{"compound": "Fe3CoPd2", "space_group": "#12", "method": "DFT (PBEsol)", "net magnetization [Bohr magnetons per atom]": 1.74}